* Ni3Sn3Si (space group Cm, no. 8): DFT-r2SCAN mean atomic volume 16.4 A^3/atom
* Lu2FeB2C2 (space group Ibam, no. 72): DFT-PBE theoretical E_g sampled on the k-grid (possibly larger than the full-zone gap, set to 0 when less than 0.1 eV) 0.00 eV